HSE06-D3(BJ)//r2SCAN+rVV10 run on amorphous MoO3 with 4.1 OH per nm² (a model of molybdenum's native oxide), reaction O-H* + Ru(chd)(CO)3 → O-Ru(CO)3(chd·H)* (Ru(chd)(CO)3 = tricarbonyl(1,3-cyclohexadiene)ruthenium), 1.46 nm² cell (remark: r2SCAN+rVV10 missed its lab check on barriers; an electron probably moves on adsorption; one patch of a glass that a learned potential made) finished: reaction barrier from the adsorbed state = 0.74 eV
r2SCAN meta-GGA run on AlSc [Pm-3m], one H atom captured by the Sc monovacancy, 2 Al and 3 Sc around the hydrogen atom (remark: rough, from a coarse k-mesh) finished: relaxation volume ΔV_rel = -8.4 Å^3
HSE06-D3(BJ)//r2SCAN+rVV10 run on clean Si(001)-2×1, with its top layer of Sb, reaction Sn (adatom) + Sb (top layer) → Sn (top layer) + Sb (adatom) (incorporation of an adatom), 2.36 nm² cell (remark: includes a rearrangement of the surface; its k-points omit Γ, so the gap may be too wide) finished: computed gap of the thin slab with its surface states (with Sn as an adatom) = 1.32 eV, highest occupied level of the slab (with Sn as an adatom, relative to vacuum) = -5.25 eV, lowest unoccupied level of the slab (with Sn as an adatom, relative to vacuum) = -3.93 eV, computed gap of the thin slab with its surface states (with Sn in the top layer, and the Sb atom that it displaced as an adatom nearby) = 1.20 eV, highest occupied level of the slab (with Sn in the top layer, and the Sb atom that it displaced as an adatom nearby, relative to vacuum) = -5.32 eV, lowest unoccupied level of the slab (with Sn in the top layer, and the Sb atom that it displaced as an adatom nearby, relative to vacuum) = -4.12 eV
r2SCAN meta-GGA run on interstitial O in amorphous In-Ga-Zn-O with an In:Ga:Zn atomic ratio of 5:1:3, site whose relaxed q = 0 state is a peroxy group, bonds in Å: first O to Zn 2.03, In 2.18 and In 2.65, second O to In 2.10 and 2.16 (remark: a learned potential made the glass; not checked against measurements, and a related check on crystals missed; one site in one model) finished: (2−/0) defect level above the top of the valence band = 0.68 eV
r2SCAN+rVV10//rev-vdW-DF2 run on the reaction NH3* + Cl* → NH2* + HCl* on Si-terminated MnP-type RhSi(011) (axes b < a < c) (remark: not checked against measurements) finished: reaction energy with each species adsorbed separately = 1.41 eV
rev-vdW-DF2 run on Mo(PF3)4* → Mo(PF3)3* + PF3* on hex. MoSi2(10-11) (Si-term.) (remark: this method missed its lab check) finished: reaction barrier measured from the adsorbed reactant = 0.55 eV
r2SCAN meta-GGA run on amorphous form of In2O3, O atom (bonded to 4 In; 2.90 Å from the defect) at an O vacancy (charge 0; the missing O was bonded to 3 In; nearest metals In at 1.5 Å, In at 1.8 Å, In at 3.0 Å, In at 3.6 Å and In at 3.7 Å) (remark: such values missed their lab check; a learned potential made the glass) finished: ¹⁷O C_Q = 2.84 MHz, electric-field-gradient (EFG) asymmetry η = 0.66
rev-vdW-DF2 run on SiH2(NEt2)2 adsorbed on bare CoSi2(111), ending in a Si-Co-Si trilayer, coverage 0.91 × 10¹⁴ cm⁻², molecular state (remark: not checked against measurements; partly dissociated, with a bond stretched by over 18%; at best metastable, as a reacted form is lower in r2SCAN+rVV10) finished: adsorption energy, negative when adsorption is favourable = -1.95 eV
r2SCAN with semicore states run on amorphous In-Ga-Zn oxide (In:Ga:Zn = 2:1:1), In atom (bonded to 6 O at 2.09 to 2.33 Å), defect-free, quenched sample 5 (remark: such values missed their lab check, which had only other elements; a learned potential made the glass) finished: ¹¹⁵In quadrupole coupling C_Q (eQV_zz/h) = -260 MHz
r2SCAN meta-GGA run on interstitial H in amorphous In-Ga-Zn-O with an In:Ga:Zn atomic ratio of 4:1:1, average of (1 In, 1 Ga, 2 Zn)-coordinated O sites (remark: a learned potential made the glass; not checked against measurements) finished: ΔE vs the average O site for the +1 charge state = 0.01 eV
ωB97X-D3(BJ) run on precursor complex for gas-phase conversion of Si(CH3)3(OCH3) and HOSiH2OSiH2OH into Si(CH3)3(OSiH2OSiH2OH) and CH3OH, singlet; second reactant: a molecular model of a pair of neighbouring silanols; surface modeled: silica finished: S − S(separated reactants) at 298 K and 1 bar = -185.3 J/(mol K), net Hirshfeld charge on the first reactant moiety = 0.18 e
PBE0-D3(BJ) run on gaseous Ge(acnac)2, acnac: 4-methylamino-3-penten-2-onato finished: r(Ge-N) between the central atom and the ligand = 2.217 Å, r(Ge-O) between the central atom and the ligand = 1.931 Å, intrinsic atomic orbital partial charge on the central germanium = 0.70 e, Q_Bader of the central Ge = 1.32 e